Relaxed structures from a DFT study of C on O's site next to N on O's site in HfO2 (Pca21)

They can include metastable forms and reference structures, such as a clean host or a free molecule. Learned potentials proposed many of the starting structures, and made any amorphous part.

A periodic cell (CHf48NO94, net moment 1 μB), relaxed in DD-r2SCAN (21.2% exact exchange):
144
Lattice="-5.2256 -10.0338 5.043 -5.2256 5.0169 -10.086 5.2256 -5.0169 -10.086" pbc="T T T"
Hf -0.166 -1.149 -17.53
O -1.39 -4.833 -16.383
O -1.483 0.196 -16.364
O -0.725 -2.186 -15.781
Hf -2.439 -6.191 -15.112
Hf 0.185 -3.877 -15.117
Hf -2.5 -1.172 -15.124
O -3.837 -5.201 -13.878
O -1.219 -4.845 -13.861
O -3.867 -0.194 -13.859
O -1.32 0.184 -13.84
O -4.524 -7.848 -13.293
O -1.921 -7.195 -13.288
O -4.544 -2.862 -13.316
O 0.686 -2.901 -13.288
O -1.954 -2.171 -13.314
Hf -0.215 -1.204 -12.675
Hf -0.166 -6.198 -12.592
Hf -5.41 -6.144 -12.643
Hf -2.796 -3.859 -12.598
Hf 2.438 -3.875 -12.591
Hf -2.811 1.178 -12.59
Hf -2.791 -8.828 -12.47
O -4.017 -5.19 -11.355
O -1.384 0.196 -11.359
O -1.324 -9.855 -11.349
O 1.215 -5.223 -11.333
O -1.394 -4.823 -11.346
O 3.828 -4.823 -11.32
O -4.003 -0.182 -11.339
O -5.974 -7.066 -10.868
C -4.032 -10.308 -10.773
O -3.374 -7.812 -10.762
O -0.714 -7.191 -10.79
O -3.309 -2.858 -10.785
O 1.919 -2.876 -10.78
O -0.693 -2.15 -10.815
O -5.901 -2.131 -10.771
O -3.307 2.17 -10.765
Hf -2.255 -11.342 -10.092
Hf 0.201 -8.869 -10.091
Hf -2.449 -6.165 -10.081
Hf -5.065 -3.841 -10.086
Hf 0.164 -3.844 -10.09
Hf -2.441 -1.159 -10.094
Hf -5.052 1.177 -10.052
Hf -5.281 -8.71 -9.974
Hf 2.796 -6.185 -10.045
N -3.918 -10.252 -9.33
O -1.172 -9.875 -8.833
O -3.844 -5.22 -8.82
O 1.393 -5.207 -8.816
O -6.46 -4.82 -8.827
O -1.222 -4.821 -8.823
O 4.016 -4.818 -8.785
O -3.83 -0.194 -8.823
O -6.44 0.192 -8.817
O -1.215 0.204 -8.846
O -7.097 -7.221 -8.351
O 0.708 -7.874 -8.272
O -1.916 -7.187 -8.278
O -4.536 -2.87 -8.257
O 0.68 -2.862 -8.275
O -7.145 -2.163 -8.258
O -1.923 -2.155 -8.282
O -1.9 -12.203 -8.192
O -4.551 -7.885 -8.187
O 3.334 -7.162 -8.226
O -4.525 2.166 -8.214
Hf -2.78 -8.905 -7.687
Hf 2.457 -8.866 -7.559
Hf -0.173 -6.186 -7.563
Hf -2.787 -3.846 -7.556
Hf 2.426 -3.825 -7.566
Hf -5.395 -1.175 -7.558
Hf -0.183 -1.166 -7.592
Hf -2.774 1.154 -7.552
Hf -0.133 -11.208 -7.538
Hf -5.416 -6.16 -7.536
Hf -8.013 -3.839 -7.537
O -3.986 -10.254 -6.49
O 1.233 -10.228 -6.299
O -1.392 -9.831 -6.344
O -4.02 -5.212 -6.298
O 1.179 -5.197 -6.298
O -6.637 -4.833 -6.296
O -1.417 -4.836 -6.305
O -4.002 -0.237 -6.305
O -1.372 0.168 -6.313
O -9.241 -5.211 -6.223
O -3.292 -7.912 -5.794
O 1.898 -7.878 -5.761
O -0.702 -2.164 -5.766
O -0.671 -12.181 -5.716
O -5.947 -7.164 -5.729
O -0.694 -7.164 -5.744
O -8.539 -2.857 -5.739
O -3.304 -2.87 -5.735
O 1.907 -2.845 -5.743
O -5.927 -2.165 -5.738
O -3.239 2.029 -5.678
Hf -2.441 -11.203 -5.092
Hf -5.042 -8.877 -5.117
Hf 0.16 -8.858 -5.057
Hf -2.455 -6.213 -5.056
Hf 0.17 -13.867 -4.974
Hf -7.679 -6.172 -4.97
Hf -5.058 -3.847 -5.025
Hf 0.15 -3.841 -5.037
Hf -2.437 -1.174 -5.04
O -3.85 -10.238 -3.866
O -1.243 -9.824 -3.82
O -3.818 -5.211 -3.789
O -6.43 -4.832 -3.783
O -1.228 -4.82 -3.783
O -3.834 -0.226 -3.772
O -1.213 0.19 -3.775
O -9.048 -5.201 -3.605
O -1.929 -12.175 -3.258
O -4.508 -7.875 -3.299
O -7.132 -7.174 -3.18
O -1.916 -7.165 -3.224
O -4.524 -2.874 -3.209
O 0.694 -2.849 -3.211
O -1.902 -2.155 -3.217
Hf -2.79 -8.86 -2.563
Hf -5.353 -6.183 -2.558
Hf -0.172 -6.178 -2.516
Hf -2.763 -3.852 -2.518
Hf -0.174 -1.164 -2.481
O -3.994 -10.241 -1.296
O -1.393 -9.778 -1.289
O -3.971 -5.225 -1.267
O -1.381 -4.815 -1.254
O -5.801 -7.245 -0.771
O -3.272 -7.907 -0.71
O -3.295 -2.857 -0.693
O -0.696 -2.158 -0.683
Hf -2.458 -11.16 -0.025
Hf -5.021 -8.915 0.003
Hf -2.436 -6.199 -0.001
O -3.828 -10.243 1.291
O -3.811 -5.213 1.262
O -4.52 -7.885 1.808

A periodic cell (CHf48NO94, charge +3), relaxed in r2SCAN:
144
Lattice="-5.2462 -10.0603 5.0588 -5.2462 5.0301 -10.1176 5.2462 -5.0301 -10.1176" pbc="T T T"
Hf -0.122 -1.099 -17.846
O -1.394 -4.518 -16.39
O -1.361 -0.033 -16.415
N -2.928 -2.883 -15.859
C -1.707 -3.228 -15.798
Hf -2.483 -6.261 -15.12
Hf 0.348 -3.965 -15.039
Hf -2.544 -0.965 -14.985
O -3.842 -5.21 -13.921
O -1.201 -4.867 -13.887
O -1.221 0.241 -13.881
O -3.88 -0.103 -13.818
O -4.54 -7.902 -13.375
O -1.94 -7.204 -13.353
O -4.496 -2.815 -13.442
O 0.72 -2.857 -13.327
O -1.917 -2.108 -13.293
Hf -2.8 -8.897 -12.647
Hf -5.426 -6.232 -12.64
Hf -0.17 -6.218 -12.6
Hf -2.782 -3.849 -12.629
Hf 2.492 -3.844 -12.587
Hf -0.162 -1.155 -12.595
Hf -2.8 1.257 -12.555
O -4.051 -10.284 -11.4
O -1.417 -9.868 -11.388
O -4.025 -5.24 -11.397
O 1.219 -5.228 -11.351
O -1.407 -4.832 -11.361
O 3.851 -4.832 -11.361
O -1.402 0.203 -11.361
O -4.045 -0.184 -11.341
O -5.966 -7.252 -10.852
O -3.317 -7.913 -10.829
O -0.713 -7.201 -10.825
O -3.334 -2.864 -10.845
O 1.934 -2.869 -10.799
O -5.952 -2.193 -10.835
O -0.683 -2.156 -10.79
O -3.338 2.18 -10.773
Hf 0.129 -8.919 -10.17
Hf -2.45 -11.218 -10.11
Hf -5.047 -8.889 -10.105
Hf -2.455 -6.205 -10.106
Hf 2.781 -6.214 -10.114
Hf -5.075 -3.893 -10.14
Hf 0.172 -3.857 -10.087
Hf -2.457 -1.173 -10.112
Hf -5.101 1.176 -10.095
O -1.233 -9.858 -8.858
O -3.838 -5.218 -8.86
O -6.461 -4.835 -8.866
O 4.021 -4.801 -8.858
O -3.853 -10.262 -8.848
O 1.413 -5.24 -8.808
O -1.216 -4.836 -8.839
O -3.844 -0.19 -8.832
O -6.483 0.158 -8.828
O -1.229 0.207 -8.844
O -1.923 -12.226 -8.303
O -4.534 -7.885 -8.31
O 0.699 -7.904 -8.309
O -7.172 -7.158 -8.266
O -1.913 -7.187 -8.28
O 3.362 -7.215 -8.321
O -4.535 -2.873 -8.32
O 0.715 -2.886 -8.253
O -7.161 -2.156 -8.286
O -1.926 -2.167 -8.292
O -4.579 2.154 -8.258
Hf 2.378 -8.93 -7.815
Hf -0.18 -11.239 -7.6
Hf -2.791 -8.88 -7.581
Hf -5.398 -6.186 -7.589
Hf -0.172 -6.193 -7.576
Hf -8.036 -3.868 -7.612
Hf -2.773 -3.877 -7.584
Hf 2.452 -3.866 -7.554
Hf -5.357 -1.236 -7.624
Hf -0.175 -1.165 -7.6
Hf -2.797 1.175 -7.593
O 1.272 -10.212 -6.377
O -4.017 -10.245 -6.308
O -1.397 -9.869 -6.323
O -9.253 -5.216 -6.332
O -4.02 -5.217 -6.327
O 1.21 -5.245 -6.255
O -6.62 -4.785 -6.328
O -1.398 -4.847 -6.307
O -3.999 -0.226 -6.301
O -1.415 0.209 -6.311
O -0.69 -12.206 -5.774
O -3.307 -7.894 -5.762
O -5.948 -7.185 -5.775
O -0.617 -7.22 -5.763
O -8.561 -2.87 -5.761
O -3.333 -2.863 -5.777
O -0.692 -2.157 -5.77
O -5.951 -2.04 -5.77
O -3.461 2.233 -5.781
O 1.959 -2.928 -5.718
Hf 0.168 -13.899 -5.09
Hf -7.668 -6.175 -5.076
Hf -5.067 -3.838 -5.064
Hf -2.418 -1.2 -5.054
Hf -2.462 -11.231 -5.048
Hf -5.076 -8.879 -5.047
Hf 0.136 -8.946 -5.047
Hf -2.444 -6.211 -5.045
Hf 0.14 -3.83 -5.026
O -3.846 -10.259 -3.789
O -1.207 -9.872 -3.799
O -9.106 -5.228 -3.82
O -3.849 -5.215 -3.824
O -6.476 -4.825 -3.8
O -1.219 -4.849 -3.773
O -1.217 0.195 -3.778
O -3.798 -0.213 -3.74
O -1.933 -12.233 -3.228
O -4.548 -7.898 -3.237
O -7.194 -7.184 -3.245
O -1.918 -7.209 -3.229
O -4.556 -2.863 -3.232
O 0.699 -2.829 -3.221
O -1.916 -2.182 -3.237
Hf -2.805 -8.9 -2.521
Hf -5.43 -6.214 -2.545
Hf -0.179 -6.211 -2.499
Hf -2.797 -3.873 -2.529
Hf -0.169 -1.158 -2.518
O -4.033 -10.281 -1.261
O -1.405 -9.891 -1.27
O -4.043 -5.239 -1.303
O -1.42 -4.845 -1.244
O -3.338 -7.92 -0.712
O -5.988 -7.21 -0.717
O -3.328 -2.894 -0.677
O -0.699 -2.151 -0.693
Hf -2.463 -11.239 0.006
Hf -5.09 -8.902 0.003
Hf -2.454 -6.25 -0.028
O -3.9 -5.281 1.183
O -3.842 -10.252 1.255
O -4.548 -7.903 1.832

A periodic cell (CHf48NO94, charge +1), relaxed in r2SCAN:
144
Lattice="-5.2462 -10.0603 5.0588 -5.2462 5.0301 -10.1176 5.2462 -5.0301 -10.1176" pbc="T T T"
Hf -0.189 -1.158 -17.629
O -1.384 -4.812 -16.44
O -1.485 0.212 -16.408
O -0.653 -2.131 -15.835
Hf -2.441 -6.181 -15.194
Hf 0.195 -3.886 -15.174
Hf -2.496 -1.167 -15.166
O -3.841 -5.219 -13.926
O -1.209 -4.845 -13.908
O -3.858 -0.194 -13.895
O -1.28 0.147 -13.849
O -1.914 -7.19 -13.378
O -4.562 -2.871 -13.357
O 0.712 -2.862 -13.355
O -1.962 -2.202 -13.36
O -4.531 -7.862 -13.346
Hf -5.431 -6.16 -12.692
Hf -2.75 -8.791 -12.587
Hf -0.155 -6.2 -12.644
Hf -2.811 -3.885 -12.637
Hf 2.455 -3.883 -12.627
Hf -0.256 -1.256 -12.62
Hf -2.82 1.179 -12.621
O -1.405 -9.911 -11.386
O -4.033 -5.228 -11.389
O 1.214 -5.24 -11.366
O -1.407 -4.853 -11.378
O 3.835 -4.832 -11.353
O -4.035 -0.183 -11.367
O -1.418 0.184 -11.361
O -0.747 -7.243 -10.866
O -5.991 -7.085 -10.908
O -3.403 -7.903 -10.829
O -3.327 -2.872 -10.824
O 1.912 -2.876 -10.818
O -0.72 -2.18 -10.83
O -5.924 -2.138 -10.801
O -3.324 2.183 -10.808
C -4.082 -10.38 -10.64
Hf -2.236 -11.418 -10.113
Hf 0.183 -8.897 -10.122
Hf -2.471 -6.214 -10.121
Hf 2.803 -6.201 -10.091
Hf -5.085 -3.856 -10.122
Hf 0.166 -3.878 -10.106
Hf -2.48 -1.169 -10.102
Hf -5.08 1.181 -10.092
Hf -5.335 -8.703 -9.961
N -3.866 -10.236 -9.343
O -3.856 -5.243 -8.85
O -1.23 -4.854 -8.856
O -6.483 -4.835 -8.851
O -1.218 0.199 -8.86
O -1.172 -9.9 -8.85
O 1.404 -5.225 -8.841
O 4.036 -4.828 -8.816
O -3.849 -0.19 -8.844
O -6.466 0.201 -8.846
O -7.093 -7.281 -8.415
O 0.716 -7.888 -8.308
O -1.916 -7.22 -8.317
O 3.359 -7.174 -8.257
O -4.552 -2.877 -8.29
O 0.677 -2.876 -8.3
O -7.174 -2.163 -8.282
O -1.934 -2.167 -8.298
O -1.892 -12.245 -8.213
O -4.543 -7.886 -8.203
O -4.54 2.182 -8.249
Hf -2.779 -8.913 -7.656
Hf -0.126 -11.237 -7.563
Hf 2.462 -8.888 -7.6
Hf -5.437 -6.166 -7.559
Hf -0.17 -6.201 -7.583
Hf -2.798 -3.865 -7.586
Hf -8.042 -3.843 -7.559
Hf 2.436 -3.833 -7.586
Hf -5.413 -1.177 -7.592
Hf -0.183 -1.174 -7.609
Hf -2.778 1.154 -7.581
O -4.018 -10.278 -6.495
O -1.396 -9.858 -6.35
O 1.244 -10.243 -6.324
O -4.036 -5.229 -6.316
O 1.187 -5.215 -6.312
O -6.667 -4.848 -6.312
O -1.422 -4.847 -6.325
O -4.018 -0.24 -6.322
O -1.378 0.168 -6.327
O -9.283 -5.222 -6.227
O -3.295 -7.933 -5.798
O 1.934 -7.89 -5.781
O -5.976 -7.19 -5.753
O -0.693 -7.188 -5.768
O -8.567 -2.853 -5.755
O -3.312 -2.878 -5.758
O 1.917 -2.849 -5.765
O -5.948 -2.163 -5.771
O -0.7 -2.17 -5.775
O -0.674 -12.213 -5.736
O -3.241 2.03 -5.706
Hf -2.452 -11.235 -5.1
Hf -5.07 -8.898 -5.117
Hf 0.171 -8.874 -5.068
Hf -2.458 -6.219 -5.064
Hf -5.07 -3.846 -5.053
Hf 0.159 -3.849 -5.051
Hf -2.441 -1.179 -5.056
Hf 0.171 -13.892 -4.997
Hf -7.711 -6.191 -4.986
O -3.862 -10.268 -3.869
O -1.24 -9.845 -3.83
O -3.831 -5.221 -3.798
O -6.45 -4.825 -3.795
O -1.222 -4.832 -3.793
O -3.841 -0.207 -3.783
O -1.208 0.19 -3.781
O -9.071 -5.211 -3.58
O -1.934 -12.212 -3.27
O -4.529 -7.892 -3.308
O -7.158 -7.198 -3.201
O -1.924 -7.182 -3.232
O -4.543 -2.867 -3.234
O 0.704 -2.856 -3.217
O -1.912 -2.159 -3.221
Hf -2.8 -8.881 -2.573
Hf -5.381 -6.197 -2.572
Hf -0.174 -6.198 -2.521
Hf -2.781 -3.858 -2.526
Hf -0.171 -1.168 -2.489
O -4.008 -10.272 -1.295
O -1.398 -9.803 -1.293
O -4.022 -5.228 -1.269
O -1.405 -4.829 -1.257
O -5.811 -7.272 -0.775
O -3.282 -7.927 -0.715
O -3.32 -2.86 -0.695
O -0.703 -2.163 -0.684
Hf -2.465 -11.186 -0.032
Hf -5.031 -8.949 0.007
Hf -2.451 -6.218 -0.005
O -3.831 -10.278 1.306
O -3.825 -5.23 1.264
O -4.533 -7.905 1.814

A periodic cell (CHf48NO94, net moment 1 μB), relaxed in r2SCAN:
144
Lattice="-5.2462 -10.0603 5.0588 -5.2462 5.0301 -10.1176 5.2462 -5.0301 -10.1176" pbc="T T T"
Hf -0.162 -1.15 -17.582
O -1.4 -4.844 -16.432
O -1.492 0.198 -16.412
O -0.724 -2.191 -15.825
Hf -2.448 -6.208 -15.162
Hf 0.186 -3.889 -15.167
Hf -2.51 -1.175 -15.173
O -3.848 -5.218 -13.92
O -1.22 -4.856 -13.902
O -3.877 -0.196 -13.899
O -1.321 0.185 -13.881
O -4.564 -2.87 -13.357
O -1.965 -2.178 -13.353
O -4.544 -7.868 -13.334
O -1.93 -7.215 -13.329
O 0.688 -2.906 -13.331
Hf -5.432 -6.159 -12.686
Hf -0.219 -1.209 -12.714
Hf -0.168 -6.215 -12.633
Hf -2.809 -3.871 -12.639
Hf 2.447 -3.885 -12.632
Hf -2.824 1.182 -12.631
Hf -2.805 -8.852 -12.509
O -1.332 -9.879 -11.385
O -4.037 -5.206 -11.389
O 1.215 -5.238 -11.366
O -1.404 -4.833 -11.379
O 3.838 -4.834 -11.352
O -4.024 -0.183 -11.372
O -1.394 0.198 -11.392
O -5.994 -7.084 -10.903
C -4.049 -10.337 -10.806
O -3.385 -7.834 -10.794
O -0.715 -7.21 -10.821
O -3.321 -2.864 -10.818
O 1.927 -2.882 -10.813
O -0.694 -2.156 -10.847
O -5.922 -2.138 -10.804
O -3.318 2.176 -10.797
Hf -2.26 -11.374 -10.13
Hf 0.203 -8.892 -10.126
Hf -2.458 -6.182 -10.113
Hf 2.81 -6.202 -10.076
Hf -5.084 -3.851 -10.12
Hf 0.166 -3.854 -10.123
Hf -2.451 -1.161 -10.127
Hf -5.071 1.181 -10.085
Hf -5.303 -8.733 -10.006
N -3.929 -10.279 -9.36
O -1.174 -9.899 -8.862
O -6.481 -4.831 -8.855
O -1.216 0.207 -8.872
O -3.855 -5.235 -8.845
O 1.404 -5.222 -8.841
O -1.222 -4.833 -8.848
O 4.037 -4.828 -8.808
O -3.841 -0.197 -8.848
O -6.461 0.194 -8.842
O -7.13 -7.239 -8.375
O 0.71 -7.894 -8.297
O -1.926 -7.208 -8.301
O -4.555 -2.877 -8.282
O 0.681 -2.869 -8.3
O -7.175 -2.169 -8.283
O -1.932 -2.162 -8.307
O -1.911 -12.234 -8.219
O -4.572 -7.905 -8.213
O 3.347 -7.181 -8.249
O -4.544 2.172 -8.238
Hf -2.794 -8.932 -7.719
Hf -0.135 -11.237 -7.566
Hf 2.466 -8.889 -7.586
Hf -5.439 -6.175 -7.562
Hf -0.174 -6.203 -7.589
Hf -2.799 -3.856 -7.582
Hf -8.046 -3.848 -7.563
Hf 2.437 -3.835 -7.592
Hf -5.417 -1.178 -7.584
Hf -0.185 -1.169 -7.619
Hf -2.786 1.158 -7.579
O -4.005 -10.282 -6.51
O -1.402 -9.854 -6.365
O 1.233 -10.257 -6.318
O -4.041 -5.228 -6.315
O 1.18 -5.213 -6.315
O -6.668 -4.845 -6.315
O -1.428 -4.847 -6.323
O -4.022 -0.24 -6.323
O -1.382 0.169 -6.331
O -9.282 -5.227 -6.24
O -3.305 -7.931 -5.813
O 1.908 -7.899 -5.778
O -0.695 -7.184 -5.761
O -8.57 -2.864 -5.755
O -3.314 -2.877 -5.752
O 1.917 -2.852 -5.759
O -5.948 -2.172 -5.755
O -0.703 -2.17 -5.784
O -0.673 -12.214 -5.735
O -5.97 -7.184 -5.746
O -3.252 2.036 -5.697
Hf -2.451 -11.231 -5.112
Hf -5.061 -8.9 -5.137
Hf 0.162 -8.881 -5.076
Hf -2.465 -6.231 -5.074
Hf 0.152 -3.851 -5.055
Hf -2.446 -1.177 -5.057
Hf 0.17 -13.903 -4.992
Hf -7.708 -6.187 -4.988
Hf -5.078 -3.857 -5.043
O -3.862 -10.267 -3.878
O -1.245 -9.847 -3.832
O -3.828 -5.226 -3.799
O -6.45 -4.845 -3.795
O -1.228 -4.831 -3.793
O -3.845 -0.229 -3.781
O -1.214 0.193 -3.784
O -9.078 -5.217 -3.614
O -1.939 -12.207 -3.268
O -4.527 -7.895 -3.311
O -7.162 -7.193 -3.19
O -1.925 -7.184 -3.233
O -4.543 -2.881 -3.218
O 0.694 -2.855 -3.22
O -1.911 -2.161 -3.226
Hf -2.803 -8.883 -2.575
Hf -5.373 -6.198 -2.571
Hf -0.172 -6.194 -2.526
Hf -2.774 -3.863 -2.529
Hf -0.175 -1.166 -2.49
O -4.013 -10.27 -1.299
O -1.403 -9.801 -1.292
O -3.991 -5.241 -1.27
O -1.391 -4.826 -1.256
O -5.822 -7.266 -0.776
O -3.284 -7.927 -0.713
O -3.305 -2.864 -0.694
O -0.697 -2.164 -0.684
Hf -2.467 -11.189 -0.028
Hf -5.04 -8.939 0.001
Hf -2.445 -6.216 -0.004
O -3.84 -10.272 1.297
O -3.822 -5.229 1.267
O -4.541 -7.904 1.813
